At the optB86b-vdW level, hafnium lead carbide MAX phase shows a density of electronic states g(E) within roughly 0.4 eV on either side of the Fermi level of 0.384 states/eV per atom.
At the PBEsol level, a neutral Bi vacancy in YbBi2O4I (space group P4/mmm) (32-atom cell) shows a density of electronic states g(E) within roughly 0.4 eV on either side of the Fermi level of 1.737 states/eV per atom.
At the PBEsol level, a neutral vacant Sc site in tetragonal Sc₂Cu₂Bi (space group #127) (simulation box of 30 atoms) shows a density of electronic states g(E) within roughly 0.4 eV on either side of the Fermi level of 0.623 states/eV per atom.
At the r2SCAN level, Sb substituting for Sn (site 2 of 3) in SnGe (space group P-1) (1 in 12) shows a density of electronic states g(E) within roughly 0.4 eV on either side of the Fermi level of 0.168 states/eV per atom.
According to LDA (VWN), Ta substituting for Ti in TiNi2Sn (space group Fm-3m) (1 in 8) has a density of electronic states g(E) within roughly 0.4 eV on either side of the Fermi level of 0.640 states/eV per atom.
At the r2SCAN level, a neutral Al-on-Pt antisite in BaPtAl2 (space group Cmcm) (32-atom cell) shows a density of electronic states g(E) within roughly 0.4 eV on either side of the Fermi level of 0.486 states/eV per atom.
According to vdW-DF3-opt2, monoclinic Sc₆N₅ (space group #12) has a density of electronic states g(E) within roughly 0.4 eV on either side of the Fermi level of 0.238 states/eV per atom.
At the HSE06 level, Rh substituting for Sn in A15 V₃Sn (dopant: Rh, 12.5%) shows a density of electronic states g(E) within roughly 0.4 eV on either side of the Fermi level of 0.822 states/eV per atom.
At the HSE06 level, Pd substituting for Ta in MAX-phase Ta₂GaC (1 in every 16 substituted) shows a density of electronic states g(E) within roughly 0.4 eV on either side of the Fermi level of 0.297 states/eV per atom.
According to MGGAC, cubic Ti₂FeIr (space group #225) has a density of electronic states g(E) within roughly 0.4 eV on either side of the Fermi level of 0.494 states/eV per atom, a spin polarization near EF of 49.52 % and a largest atomic spin magnetic moment of 1.783 μ_B.
According to r2SCAN+SOC, Bi substituting for Ti in MAX-phase Ti₂GaC (1 in every 16 substituted) has a density of electronic states g(E) within roughly 0.4 eV on either side of the Fermi level of 0.375 states/eV per atom.
According to r2SCAN+SOC, PdAu6Sn (space group P-6m2) has a density of electronic states g(E) within roughly 0.4 eV on either side of the Fermi level of 0.321 states/eV per atom.
According to r2SCAN, Cu substituting for Cr in tetragonal V₅W₂Cr (space group #139) (1 in every 4 substituted) has a density of electronic states g(E) within roughly 0.4 eV on either side of the Fermi level of 1.034 states/eV per atom.
At the LDA level, tetragonal NbAu₂ (space group #139) shows a density of electronic states g(E) within roughly 0.4 eV on either side of the Fermi level of 0.698 states/eV per atom.
At the PBEsol level, a neutral Si vacancy in CaPt2ZnSi (space group P4/nmm) (30-atom cell) shows a density of electronic states g(E) within roughly 0.4 eV on either side of the Fermi level of 0.435 states/eV per atom.
At the PBEsol level, MgY4Rh5 (space group P4/mmm) shows a density of electronic states g(E) within roughly 0.4 eV on either side of the Fermi level of 0.429 states/eV per atom.
At the PBEsol level, NbV2Cr (space group C2/m) shows a density of electronic states g(E) within roughly 0.4 eV on either side of the Fermi level of 1.199 states/eV per atom, a G_Hill of 31.10 GPa, a Young's modulus (Voigt–Reuss–Hill average) of 88.82 GPa, an E_mix (ref. V₃Cr and Nb₃Cr, both Immm) of 36.81 meV atom⁻¹, a ν_VRH of 0.428 and a longitudinal acoustic velocity (polycrystalline average) of 5.745 km s⁻¹.
According to AM05, a neutral Co vacancy in TiCoAl2 (space group P4/mmm) (32-atom cell) has a density of electronic states g(E) within roughly 0.4 eV on either side of the Fermi level of 0.749 states/eV per atom.
At the PBEsol level, Cl substituting for Se in rhombohedral PtBi₂Se (space group #166) (1 in every 7 substituted) shows a density of electronic states g(E) within roughly 0.4 eV on either side of the Fermi level of 0.475 states/eV per atom.
According to r2SCAN, a neutral vacant B site in tetragonal W₃B₂ (space group #127) (simulation box of 30 atoms) has a density of electronic states g(E) within roughly 0.4 eV on either side of the Fermi level of 0.411 states/eV per atom.
At the PBEsol+SOC level, trigonal Nb₄Mn₆SiGe (space group #164) shows a density of electronic states g(E) within roughly 0.4 eV on either side of the Fermi level of 1.071 states/eV per atom, a largest atomic spin magnetic moment of 1.171 μ_B and a maximum magnitude of the site-projected orbital moment of 0.002 μ_B.
According to BEEF-vdW, Si substituting for C in Ti4NbC4 (space group I4/m) (1 in 16) has a density of electronic states g(E) within roughly 0.4 eV on either side of the Fermi level of 0.404 states/eV per atom.
At the PBEsol+D3 level, Mg substituting for In in InGa3 (space group P4mm) (1 in 8) (remark: doubtful) shows a density of electronic states g(E) within roughly 0.4 eV on either side of the Fermi level of 0.387 states/eV per atom.
At the LDA+SOC level, tetragonal FePt₄ (space group #87) shows a density of electronic states g(E) within roughly 0.4 eV on either side of the Fermi level of 1.181 states/eV per atom, a largest atomic spin magnetic moment of 2.930 μ_B and a maximum magnitude of the site-projected orbital moment of 0.033 μ_B.
According to vdW-DF2, V3Cr (space group C2/m) (remark: doubtful: this method may have relaxed the cell to another structure than the given one) has a density of electronic states g(E) within roughly 0.4 eV on either side of the Fermi level of 1.365 states/eV per atom.
At the PBEsol level, Co substituting for Ni (next to 4 Fe, 4 Mn and 4 Ni) in tetragonal Mn₂Fe₃Ni₃ (space group #99) (1 in every 12 substituted) (remark: doubtful) shows a density of electronic states g(E) within roughly 0.4 eV on either side of the Fermi level of 1.088 states/eV per atom, a spin polarization near EF of 31.38 %, a net magnetic moment of the simulation cell (spin only) of 5.536 μ_B and a largest atomic spin magnetic moment of 2.709 μ_B.
At the TM level, triclinic TiAlNb₂C₄ (space group #2) shows a density of electronic states g(E) within roughly 0.4 eV on either side of the Fermi level of 0.221 states/eV per atom.
According to r2SCAN, W substituting for Ti in cubic titanium trialuminide (dopant: W, 12.5%) has a density of electronic states g(E) within roughly 0.4 eV on either side of the Fermi level of 0.545 states/eV per atom.
According to rev-vdW-DF2, Hf substituting for Zr in β-zirconium monosilicide (1 in every 12 substituted) has a density of electronic states g(E) within roughly 0.4 eV on either side of the Fermi level of 0.345 states/eV per atom.
According to r2SCAN, Lu substituting for Ir in Nb3Ir (space group Pm-3n) (6.25% Lu) has a density of electronic states g(E) within roughly 0.4 eV on either side of the Fermi level of 0.682 states/eV per atom.
At the r2SCAN level, Mn substituting for vanadium (site 2 of 7) in orthorhombic V₁₅Co (space group #65) (dopant: Mn, 3.33%) shows a density of electronic states g(E) within roughly 0.4 eV on either side of the Fermi level of 1.326 states/eV per atom.
At the HSE06 level, P substituting for N in rhombohedral Mo₃N₂ (space group #166) (1 in every 14 substituted) shows a density of electronic states g(E) within roughly 0.4 eV on either side of the Fermi level of 0.389 states/eV per atom.